First-principles data

At the GGA-PBEsol level, a neutral Au vacancy (V_Au) in ZrCo4Au (F-43m) (supercell size: 24 atoms) shows a DOS near EF (about ±0.4 eV) of 1.274 states/eV per atom, a DOS spin polarization near EF of -63.24 % and a maximum atom-resolved spin moment of 1.412 μ_B.
At the HSE level, Fe6PdNi5 (Cmmm) shows a DOS near EF (about ±0.4 eV) of 0.410 states/eV per atom, a DOS spin polarization near EF of -48.18 % and a maximum atom-resolved spin moment of 3.338 μ_B.
According to rVV10, a neutral vanadium vacancy (Vac_V) (next to 2 S and 4 Se) in MoVS3Se (Pmm2) (supercell size: 24 atoms) has a DOS near EF (about ±0.4 eV) of 0.603 states/eV per atom.
At the HSE level, a Zn substitutional on Ga (Zn_Ga) in CoGaSn (F-43m) (1 out of 8) shows a DOS near EF (about ±0.4 eV) of 0.482 states/eV per atom.
According to r²SCAN, a neutral Pt vacancy (V_Pt) in YPtAu2 (I-4m2) (supercell size: 36 atoms) has a DOS near EF (about ±0.4 eV) of 0.348 states/eV per atom.
At the r²SCAN level, a Ti substitutional on Mn (Ti_Mn) in VMoMn4 (F-43m) (1 out of 16) shows a DOS near EF (about ±0.4 eV) of 1.353 states/eV per atom.
At the GGA-PBEsol level, a neutral Ta-on-W antisite in TaWMo2 (P4/mmm) (32-atom cell) shows a DOS near EF (about ±0.4 eV) of 0.493 states/eV per atom.
According to r²SCAN, ScFeSi (P4/nmm) has a DOS near EF (about ±0.4 eV) of 0.685 states/eV per atom.
According to MS-PBEl, Sr2Pt4Ga3Bi (C222) has a DOS near EF (about ±0.4 eV) of 0.436 states/eV per atom.
According to GGA-PBEsol, Mn2Fe4PdPtCo4 (C2/m) has a DOS near EF (about ±0.4 eV) of 0.889 states/eV per atom, a DOS spin polarization near EF of -56.14 %, a maximum atom-resolved spin moment of 3.334 μ_B and a ΔE_mix vs. Cmmm MnFe2PtCo2 and Cmmm MnFe2PdCo2 of -2.728 meV atom⁻¹.
At the r²SCAN+D3(BJ) level, a Nb substitutional on Ta (Nb_Ta) in HfTaSnSe6 (P3m1) (1 out of 4) shows a DOS near EF (about ±0.4 eV) of 0.245 states/eV per atom.
At the r²SCAN+D3(BJ)-ATM level, Sr5As3 (P6_3/mcm) shows a DOS near EF (about ±0.4 eV) of 0.248 states/eV per atom.
According to r²SCAN, a Pb substitutional on Sb (Pb_Sb) in BaRh2Sb (R-3m) (1 out of 8) has a DOS near EF (about ±0.4 eV) of 0.457 states/eV per atom.
At the r²SCAN level, Co3AuN (Pm-3m) shows a DOS near EF (about ±0.4 eV) of 0.599 states/eV per atom, a DOS spin polarization near EF of -71.87 % and a maximum atom-resolved spin moment of 1.697 μ_B.
According to r²SCAN+SOC, an Al substitutional on Ga (Al_Ga) in BaPd3Ga4 (P4/mmm) (1 out of 16) has a DOS near EF (about ±0.4 eV) of 0.418 states/eV per atom.
According to DFT-LDA, a Pd substitutional on Sc (Pd_Sc) in NaCl-type scandium monoselenide (1 out of 16) has a DOS near EF (about ±0.4 eV) of 0.613 states/eV per atom.
According to HSE, a neutral Ni vacancy (V_Ni) (site 2 of 3) in La4Ni3Sb8 (P-4m2) (supercell size: 30 atoms) (remark: doubtful) has a DOS near EF (about ±0.4 eV) of 0.435 states/eV per atom.
According to r²SCAN, a neutral Fe-on-P antisite (site 1 of 4) in Fe3CoP4 (Pm) (32-atom cell) has a DOS near EF (about ±0.4 eV) of 0.367 states/eV per atom, a DOS spin polarization near EF of -25.43 %, a net spin magnetization integrated over the cell of 10.51 μ_B and a maximum atom-resolved spin moment of 3.134 μ_B.
According to MS2, BaSrPd2P2 (P-3m1) has a DOS near EF (about ±0.4 eV) of 0.472 states/eV per atom.
According to GGA-PBEsol, Sc4GeCBi (P2_1/m) has a DOS near EF (about ±0.4 eV) of 0.601 states/eV per atom.
At the HISS level, η-Ta2N3 (Pnma) shows a DOS near EF (about ±0.4 eV) of 0.178 states/eV per atom.
At the DFT-LDA level, YCoGa (P31m) shows a DOS near EF (about ±0.4 eV) of 0.871 states/eV per atom.
According to r²SCAN, ordered Sr0.5Ca0.5Ir2In2 (Cmmm) has a DOS near EF (about ±0.4 eV) of 0.470 states/eV per atom and a ΔE_mix vs. I4/mmm SrIr2In2 and I4/mmm CaIr2In2 of 1.023 meV atom⁻¹.
According to r²SCAN, a neutral Ag vacancy (14-fold site) in Sc4ZrAg3 (P4/mmm) (32-atom cell) has a DOS near EF (about ±0.4 eV) of 1.029 states/eV per atom.
At the r²SCAN level, a Ge substitutional on Si (Ge_Si) in Y2PtSi3 (P6/mmm) (1 out of 12) shows a DOS near EF (about ±0.4 eV) of 0.303 states/eV per atom.
At the HISS level, Sc4AgCu2Zn (R-3m) shows a DOS near EF (about ±0.4 eV) of 0.536 states/eV per atom.
According to MS0, a P substitutional on N (P_N) in ZrWN (P4/nmm) (1 out of 8) has a DOS near EF (about ±0.4 eV) of 0.802 states/eV per atom.
According to GGA-PBEsol, LaY5Bi6 (C2/m) has a DOS near EF (about ±0.4 eV) of 0.180 states/eV per atom, an arithmetic mean of the Voigt and Reuss shear moduli of 31.65 GPa, an aggregate Young's modulus Y (VRH) of 80.35 GPa, a Poisson's ratio νH in the Hill approximation of 0.269, a vL (polycrystal) of 3.505 km/s and a polycrystalline transverse sound velocity of 1.970 km/s.
At the GGA-PBEsol level, In substituting for Pd in L11 PdAg (R-3m) (1 in 16) (remark: doubtful) shows a DOS near EF (about ±0.4 eV) of 0.470 states/eV per atom.
According to AM05, TaWSiC3 (Cm) has a DOS near EF (about ±0.4 eV) of 0.395 states/eV per atom.
According to r²SCAN-L, Ti2Nb3Ge3 (P63/mcm) has a DOS near EF (about ±0.4 eV) of 0.879 states/eV per atom.
According to GGA-PBEsol, a neutral Pt-on-Rh antisite (Pt_Rh) (next to 3 Ga, 1 Pt and 8 Rh) in Rh6PtGa (C2/m) (supercell size: 32 atoms) has a DOS near EF (about ±0.4 eV) of 1.218 states/eV per atom.